Simulation summary

Calculations on wz-GaN:Ca,Ti with 16.7% Ca and 16.7% Ti as percentages of all cation sites (stress-free, one quasi-random Ga32Ca8Ti8N48 cell) with r²SCAN (remark: the same calculation in r2SCAN+rVV10 missed its lab check) yield an ε_∞,⊥ of 6.01 and an ε∞ (E ∥ c) of 6.14.
Calculations on B4 Al0.75Sc0.25N with 8.33% P occupancy of the anion site (stress-free, one quasi-random Al36Sc12P4N44 cell) with r²SCAN (remark: the same calculation in r2SCAN+rVV10 missed its lab check) yield an ε_∞,⊥ of 5.27 and an ε∞ (E ∥ c) of 5.68.
With r²SCAN, we obtain for wurtzite Al0.75Sc0.25N containing 8.33 at.% indium relative to total cations (stress-free, one quasi-random Al32Sc12In4N48 cell) (remark: the same calculation in r2SCAN+rVV10 missed its lab check) an ε_∞,⊥ of 4.95 and an ε∞ (E ∥ c) of 5.17.
With r2SCAN+rVV10, we obtain for wurtzite AlN containing 25 at.% indium relative to total cations (stress-free, one quasi-random Al36In12N48 cell) (remark: this method missed its lab check) an ε_∞,⊥ of 4.79 and an ε∞ (E ∥ c) of 5.01.
With LDA, we obtain for wurtzite Ga0.75Sc0.25N containing 4.17 at.% lanthanum relative to total cations (stress-free, one quasi-random Ga34Sc12La2N48 cell) (remark: the same calculation in r2SCAN+rVV10 missed its lab check) an ε_∞,⊥ of 6.31 and an ε∞ (E ∥ c) of 6.42.
With r2SCAN+rVV10, we obtain for wurtzite AlN with In on 8.33% of the cation sites, with the dopants filling adjacent basal planes in turn (stress-free, Al44In4N48 cell) (remark: this method missed its lab check) an ε_∞,⊥ of 4.38 and an ε∞ (E ∥ c) of 4.59.
Calculations on wz-GaN:Ca,Zr with 8.33% Ca and 8.33% Zr as percentages of all cation sites (stress-free, one quasi-random Ga40Ca4Zr4N48 cell) with r²SCAN (remark: the same calculation in r2SCAN+rVV10 missed its lab check) yield an ε_∞,⊥ of 5.72 and an ε∞ (E ∥ c) of 5.89.
With LDA, we obtain for wurtzite ZnO containing 50 at.% magnesium relative to total cations ((0001) film at -2% biaxial strain, one quasi-random Zn24Mg24O48 cell) (remark: the same calculation in r2SCAN+rVV10 missed its lab check) an ε_∞,⊥ of 3.66 and an ε∞ (E ∥ c) of 3.78.
With LDA, we obtain for wz-GaN:Zn,Hf with 8.33% Zn and 8.33% Hf as percentages of all cation sites ((0001) film at -2% biaxial strain, one quasi-random Ga40Zn4Hf4N48 cell) (remark: the same calculation in r2SCAN+rVV10 missed its lab check) an ε_∞,⊥ of 5.91 and an ε∞ (E ∥ c) of 6.29.
With LDA, we obtain for wurtzite GaN containing 8.33 at.% yttrium relative to total cations ((0001) film at -1% biaxial strain, one quasi-random Ga44Y4N48 cell) (remark: the same calculation in r2SCAN+rVV10 missed its lab check) an ε_∞,⊥ of 5.83 and an ε∞ (E ∥ c) of 6.06.
With GGA-PBEsol, we obtain for wurtzite Al0.83Sc0.17N containing 4.17 at.% lanthanum relative to total cations (stress-free, one quasi-random Al38Sc8La2N48 cell) (remark: the same calculation in r2SCAN+rVV10 missed its lab check) an ε_∞,⊥ of 5.30 and an ε∞ (E ∥ c) of 5.46.
With LDA, we obtain for wz-GaN:Zn,Si with 8.33% Zn and 8.33% Si as percentages of all cation sites (stress-free, one quasi-random Ga40Zn4Si4N48 cell) (remark: the same calculation in r2SCAN+rVV10 missed its lab check) an ε_∞,⊥ of 5.64 and an ε∞ (E ∥ c) of 5.85.
With GGA-PBEsol, we obtain for wurtzite Zn0.67Mg0.33O with Sr on 4.17% of the cation sites (stress-free, one quasi-random Zn30Mg16Sr2O48 cell) (remark: the same calculation in r2SCAN+rVV10 missed its lab check) an ε_∞,⊥ of 4.06 and an ε∞ (E ∥ c) of 4.15.
Calculations on wz-AlN:Li,P with 8.33% Li and 8.33% P as percentages of all cation sites (stress-free, one quasi-random Al40Li4P4N48 cell) with r²SCAN (remark: the same calculation in r2SCAN+rVV10 missed its lab check) yield an ε_∞,⊥ of 4.29 and an ε∞ (E ∥ c) of 4.52.
With r2SCAN+rVV10, we obtain for wurtzite Al0.75Sc0.25N with Be on 6.25% of the cation sites and compensating vacancies on 2.08% of the N sites (stress-free, one quasi-random Al33Sc12Be3N47 cell) (remark: this method missed its lab check) an ε_∞,⊥ of 4.80 and an ε∞ (E ∥ c) of 5.05.
Calculations on wz-AlN:Mg,Si with 8.33% Mg and 8.33% Si as percentages of all cation sites ((0001) film at 0% biaxial strain, one quasi-random Al40Mg4Si4N48 cell) with r2SCAN+rVV10 (remark: this method missed its lab check) yield an ε_∞,⊥ of 4.22 and an ε∞ (E ∥ c) of 4.42.
Calculations on germanium-doped wurtzite GaN (18.8% of the cation sites) with 6.25% compensating cation vacancies (stress-free, one quasi-random Ga36Ge9N48 cell) with r²SCAN (remark: the same calculation in r2SCAN+rVV10 missed its lab check) yield an ε_∞,⊥ of 5.35 and an ε∞ (E ∥ c) of 5.48.
With HSE, we obtain for wurtzite AlN containing 8.33 at.% neodymium relative to total cations (stress-free, one quasi-random Al44Nd4N48 cell) (remark: the same calculation in r2SCAN+rVV10 missed its lab check) an ε_∞,⊥ of 4.49 and an ε∞ (E ∥ c) of 4.63.
Calculations on wurtzite Ga0.75Sc0.25N containing 16.7 at.% gadolinium relative to total cations (stress-free, one quasi-random Ga28Sc12Gd8N48 cell) with GGA-PBEsol (remark: the same calculation in r2SCAN+rVV10 missed its lab check) yield an ε_∞,⊥ of 6.61 and an ε∞ (E ∥ c) of 6.79.
Calculations on wz-GaN:Ca,Sn with 8.33% Ca and 8.33% Sn as percentages of all cation sites (stress-free, one quasi-random Ga40Ca4Sn4N48 cell) with GGA-PBEsol (remark: the same calculation in r2SCAN+rVV10 missed its lab check) yield an ε_∞,⊥ of 6.28 and an ε∞ (E ∥ c) of 6.48.
Calculations on wurtzite Al0.83Sc0.17N containing 2.08 at.% gadolinium relative to total cations (stress-free, one quasi-random Al39Sc8GdN48 cell) with LDA (remark: the same calculation in r2SCAN+rVV10 missed its lab check) yield an ε_∞,⊥ of 5.03 and an ε∞ (E ∥ c) of 5.24.
Calculations on wurtzite GaN with Y on 50% of the cation sites (stress-free, one quasi-random Ga24Y24N48 cell) with GGA-PBEsol (remark: the same calculation in r2SCAN+rVV10 missed its lab check) yield an ε_∞,⊥ of 6.67 and an ε∞ (E ∥ c) of 6.82.
Calculations on wz-GaN:Zn,Hf with 8.33% Zn and 8.33% Hf as percentages of all cation sites (stress-free, one quasi-random Ga40Zn4Hf4N48 cell) with GGA-PBEsol (remark: the same calculation in r2SCAN+rVV10 missed its lab check) yield an ε_∞,⊥ of 6.18 and an ε∞ (E ∥ c) of 6.45.
With r2SCAN+rVV10, we obtain for wz-AlN:Zn,Ge with 4.17% Zn and 4.17% Ge as percentages of all cation sites (stress-free, one quasi-random Al44Zn2Ge2N48 cell) (remark: this method missed its lab check) an ε_∞,⊥ of 4.30 and an ε∞ (E ∥ c) of 4.49.